## film of Sr5Ge3 on Ge(110)
r²SCAN with HSE06 band edges results
n-SBH: 0.557 eV
p-SBH: 0.0955 eV

## Pm-3m LaMg(111) on Fm-3m HfO2(111), fit 3
r²SCAN+rVV10 with HSE06 band edges results
remark: this method failed a lab check: a barrier's change between two metals on one substrate
n-SBH: 0.636 eV
p-SBH: 4.80 eV

## Pmmn Ag3Sn(100) on Fm-3m Na2S(111)
r²SCAN+rVV10 with HSE06 band edges results
remark: this method failed a lab check: a barrier's change between two metals on one substrate
n-SBH: 1.86 eV
p-SBH: 1.73 eV

## Immm Ti3B4(001) on F-43m CdSe(110)
r²SCAN+rVV10 with HSE06 band edges results
remark: this method failed a lab check: a barrier's change between two metals on one substrate
n-SBH: -0.277 eV
p-SBH: 1.67 eV

## film of Al on Ge(100)
r²SCAN with HSE06 band edges results
remark: this method failed a lab check: a barrier's change between two contacts on one III–V crystal; this method failed a lab check: a barrier's change between two nitrides or other such compounds on Si or Ge
n-SBH: 0.609 eV
p-SBH: 0.0437 eV
experiment: Al on Ge: Schottky barrier for electrons 0.48 eV (single crystal, cleaved surface, few samples), Schottky barrier for holes 0.18 eV

## bcc W(110)/SiSe2(110) interface
r²SCAN+rVV10 with HSE06 band edges results
remark: this method failed a lab check: a barrier's change between two metals on one substrate
n-SBH: 0.737 eV
p-SBH: 1.92 eV

## ScAl3(100)/V2Se9(110) interface
r²SCAN+rVV10 with HSE06 band edges results
remark: this method failed a lab check: a barrier's change between two metals on one substrate
n-SBH: 0.638 eV
p-SBH: 0.896 eV

## VH2(110)/tetragonal GeO2(110) interface
r²SCAN+rVV10 with HSE06 band edges results
remark: this method failed a lab check: a barrier's change between two metals on one substrate
n-SBH: 0.748 eV
p-SBH: 3.00 eV

## P63/mmc Ti2AlC(0001) on Pm-3m RbAu(110)
r²SCAN+rVV10 with HSE06 band edges results
remark: this method failed a lab check: a barrier's change between two metals on one substrate
n-SBH: -0.278 eV
p-SBH: 0.458 eV

## Ru(0001) in contact with SiO2(111) (α-cristobalite structure)
r²SCAN+rVV10 with HSE06 band edges results
n-SBH: 4.62 eV

## Ta5Si3(110)/TeO3(01-12) interface
r²SCAN+rVV10 with HSE06 band edges results
remark: this method failed a lab check: a barrier's change between two metals on one substrate
n-SBH: -0.183 eV
p-SBH: 3.33 eV

## Mo(100) contact to MoSe2 monolayer
r²SCAN+rVV10 with HSE06 band edges results
remark: the sheet didn't stay whole; this method failed a lab check: a barrier's change between two contacts, against spectra
n-SBH: 0.799 eV
p-SBH: 1.01 eV

## In(110)/MgCO3(10-14) interface
r²SCAN+rVV10 with HSE06 band edges results
remark: this method failed a lab check: a barrier's change between two metals on one substrate
n-SBH: 2.46 eV
p-SBH: 4.69 eV

## WN(10-10)/Sb2Se3(100) interface
r²SCAN+rVV10 with HSE06 band edges results
remark: this method failed a lab check: a barrier's change between two metals on one substrate
n-SBH: 0.568 eV
p-SBH: 0.773 eV

## film of K on InGaP2(110)
r²SCAN with HSE06 band edges results
remark: this method failed a lab check: a barrier's change between two contacts on one III–V crystal; this method failed a lab check: a barrier's change between two nitrides or other such compounds on Si or Ge
n-SBH: 0.889 eV
p-SBH: 0.844 eV

## a-LaNbO4 gate dielectric on 4H-SiC
r²SCAN with hybrid band edges results
remark: a learned potential made the glass; this method failed a lab check: barrier for electrons
conduction-band offset ΔE_c (LaNbO4 minus 4H-SiC): -0.123 eV